Calculated properties

- monoclinic Cu$_{2}$S$_{2}$Se$_{2}$SiZn (C2, #5): derived from AMSET without the carriers' screening of phonons (r2SCAN's bands fitted to HSE06's, with spin-orbit coupling), and from the phonons' Boltzmann equation (r2SCAN) maximum p-type thermoelectric figure of merit at 600 K (κ$_{L}$ scaled from 300 K) 0.32
- tetragonal HgIn$_{2}$Te$_{4}$ (P-42m, #111), temperature: 300: derived from AMSET without the carriers' screening of phonons (r2SCAN's bands fitted to HSE06's, with spin-orbit coupling), and from the phonons' Boltzmann equation (r2SCAN+rVV10) maximum p-type thermoelectric figure of merit at 600 K (κ$_{L}$ scaled from 300 K) 0.69
- rhombohedral GeSbTe$_{3}$ (R-3, #148), temperature: 300: derived from AMSET without the carriers' screening of phonons (r2SCAN's bands fitted to HSE06's, with spin-orbit coupling), and from the phonons' Boltzmann equation (r2SCAN+rVV10) maximum p-type thermoelectric figure of merit at 600 K (κ$_{L}$ scaled from 300 K) 0.99
- BiScTe3 (Pnma), temperature: 300: derived from AMSET without the carriers' screening of phonons (r2SCAN's bands fitted to HSE06's, with spin-orbit coupling), and from the phonons' Boltzmann equation (r2SCAN+rVV10) maximum p-type thermoelectric figure of merit at 600 K (κ$_{L}$ scaled from 300 K) 0.58
- AgCuZn2Au2Si2Te8 (P-4), temperature: 600, bands: hse06, carriers: holes, doping: 19: derived from AMSET without the carriers' screening of phonons (r2SCAN's bands fitted to HSE06's, with spin-orbit coupling), and from the phonons' Boltzmann equation (r2SCAN) maximum p-type thermoelectric figure of merit at 600 K (κ$_{L}$ scaled from 300 K) 1.48
- cubic Cu$_{3}$Lu$_{3}$Sb$_{4}$ (I-43d, #220), temperature: 300: derived from AMSET without the carriers' screening of phonons (r2SCAN's bands fitted to HSE06's, with spin-orbit coupling), and from the phonons' Boltzmann equation (r2SCAN+rVV10) maximum p-type thermoelectric figure of merit at 600 K (κ$_{L}$ scaled from 300 K) 1.44
- IrSbAs (P21/c), temperature: 300: derived from AMSET without the carriers' screening of phonons (r2SCAN's bands fitted to HSE06's, with spin-orbit coupling), and from the phonons' Boltzmann equation (r2SCAN+rVV10) maximum p-type thermoelectric figure of merit at 600 K (κ$_{L}$ scaled from 300 K) 0.26
- tetragonal HgIn$_{2}$Se$_{4}$ (P-42m, #111), temperature: 600, bands: hse06, carriers: holes, doping: 19: derived from AMSET without the carriers' screening of phonons (r2SCAN's bands fitted to HSE06's, with spin-orbit coupling), and from the phonons' Boltzmann equation (r2SCAN+rVV10) maximum p-type thermoelectric figure of merit at 600 K (κ$_{L}$ scaled from 300 K) 0.5
- hexagonal Sb$_{2}$Te$_{3}$ (P6$_{3}$mc, #186), temperature: 600, bands: hse06, carriers: holes, doping: 19: derived from AMSET without the carriers' screening of phonons (r2SCAN's bands fitted to HSE06's, with spin-orbit coupling), and from the phonons' Boltzmann equation (r2SCAN+rVV10) maximum p-type thermoelectric figure of merit at 600 K (κ$_{L}$ scaled from 300 K) 0.28
- Sn2GeTe3 (Cmc21), temperature: 300: derived from AMSET without the carriers' screening of phonons (r2SCAN's bands fitted to HSE06's, with spin-orbit coupling), and from the phonons' Boltzmann equation (r2SCAN+rVV10) maximum p-type thermoelectric figure of merit at 600 K (κ$_{L}$ scaled from 300 K) 1.43
- rhombohedral BiGeTe$_{3}$ (R-3, #148), temperature: 300: derived from AMSET without the carriers' screening of phonons (r2SCAN's bands fitted to HSE06's, with spin-orbit coupling), and from the phonons' Boltzmann equation (r2SCAN+rVV10) maximum p-type thermoelectric figure of merit at 600 K (κ$_{L}$ scaled from 300 K) 0.73
- GeAsTe3 (R-3), temperature: 300: derived from AMSET without the carriers' screening of phonons (r2SCAN's bands fitted to HSE06's, with spin-orbit coupling), and from the phonons' Boltzmann equation (r2SCAN+rVV10) maximum p-type thermoelectric figure of merit at 600 K (κ$_{L}$ scaled from 300 K) 0.78
- AgInTe2 (I-42d), temperature: 300: derived from AMSET without the carriers' screening of phonons (r2SCAN's bands fitted to HSE06's, with spin-orbit coupling), and from the phonons' Boltzmann equation (r2SCAN) maximum p-type thermoelectric figure of merit at 600 K (κ$_{L}$ scaled from 300 K) 0.76
- monoclinic CdCu$_{2}$GeS$_{2}$Se$_{2}$ (C2, #5): derived from AMSET without the carriers' screening of phonons (r2SCAN's bands fitted to HSE06's, with spin-orbit coupling), and from the phonons' Boltzmann equation (r2SCAN) maximum p-type thermoelectric figure of merit at 600 K (κ$_{L}$ scaled from 300 K) 0.59
- K4ZnBi2 (R-3m), temperature: 300: derived from AMSET without the carriers' screening of phonons (r2SCAN's bands fitted to HSE06's, with spin-orbit coupling), and from the phonons' Boltzmann equation (r2SCAN+rVV10) maximum p-type thermoelectric figure of merit at 600 K (κ$_{L}$ scaled from 300 K) 0.25
- LaCuTeSe (P21/c): derived from AMSET without the carriers' screening of phonons (r2SCAN's bands fitted to HSE06's, with spin-orbit coupling), and from the phonons' Boltzmann equation (r2SCAN+rVV10) maximum p-type thermoelectric figure of merit at 600 K (κ$_{L}$ scaled from 300 K) 0.27
- RaBaCe2As4 (Imma), temperature: 600, bands: hse06, carriers: holes, doping: 19: derived from AMSET without the carriers' screening of phonons (r2SCAN's bands fitted to HSE06's, with spin-orbit coupling), and from the phonons' Boltzmann equation (r2SCAN+rVV10) maximum p-type thermoelectric figure of merit at 600 K (κ$_{L}$ scaled from 300 K) 0.43
- tetragonal CaPb$_{4}$Te$_{5}$ (I4/m, #87), temperature: 300: derived from AMSET without the carriers' screening of phonons (r2SCAN's bands fitted to HSE06's, with spin-orbit coupling), and from the phonons' Boltzmann equation (r2SCAN+rVV10) maximum p-type thermoelectric figure of merit at 600 K (κ$_{L}$ scaled from 300 K) 1.21
- Ba3SnS (Pnma), temperature: 300: derived from AMSET without the carriers' screening of phonons (r2SCAN's bands fitted to HSE06's, with spin-orbit coupling), and from the phonons' Boltzmann equation (r2SCAN+rVV10) maximum p-type thermoelectric figure of merit at 600 K (κ$_{L}$ scaled from 300 K) 0.29
- sulvanite-type Cu$_{3}$TaTe$_{4}$, temperature: 300: derived from AMSET without the carriers' screening of phonons (r2SCAN's bands fitted to HSE06's, with spin-orbit coupling), and from the phonons' Boltzmann equation (r2SCAN) maximum p-type thermoelectric figure of merit at 600 K (κ$_{L}$ scaled from 300 K) 0.68
- monoclinic SbScTe$_{3}$ (C2/c, #15), temperature: 300: derived from AMSET without the carriers' screening of phonons (r2SCAN's bands fitted to HSE06's, with spin-orbit coupling), and from the phonons' Boltzmann equation (r2SCAN+rVV10) maximum p-type thermoelectric figure of merit at 600 K (κ$_{L}$ scaled from 300 K) 0.62
- tetragonal MgNa$_{2}$Si (P4/nmm, #129): derived from AMSET without the carriers' screening of phonons (r2SCAN's bands fitted to HSE06's, with spin-orbit coupling), and from the phonons' Boltzmann equation (r2SCAN+rVV10) maximum p-type thermoelectric figure of merit at 600 K (κ$_{L}$ scaled from 300 K) 0.8
- Cu3Au3Nb2Se8 (R3m), temperature: 600, bands: hse06, carriers: holes, doping: 19: derived from AMSET without the carriers' screening of phonons (r2SCAN's bands fitted to HSE06's, with spin-orbit coupling), and from the phonons' Boltzmann equation (r2SCAN) maximum p-type thermoelectric figure of merit at 600 K (κ$_{L}$ scaled from 300 K) 2.85
- orthorhombic ordered SnTe$_{0.2}$S$_{0.8}$ (Cmc2$_{1}$, #36), temperature: 300: derived from AMSET without the carriers' screening of phonons (r2SCAN's bands fitted to HSE06's, with spin-orbit coupling), and from the phonons' Boltzmann equation (r2SCAN+rVV10) maximum p-type thermoelectric figure of merit at 600 K (κ$_{L}$ scaled from 300 K) 0.55